Calculations on the bond-breaking step CH3CCHCCH2* → CH2CCH* + CH3C* on the Al/Cu-terminated (101) slab of θ-CuAl2 with harmonic transition-state theory on r²SCAN+rVV10//rev-vdW-DF2 (remark: the same calculation in rev-vdW-DF2 missed its lab check on barriers; the surface itself rearranges; a much lower path may exist) yield a log10 of the forward rate constant in s⁻¹ at 200 °C of -5.8, a log10 of the forward rate constant in s⁻¹ at 300 °C of -2.5, a log10 of the forward rate constant in s⁻¹ at 400 °C of -0.2 and a log10(k_rev/s⁻¹) at 300 °C, per site at unit coverages of 3.8.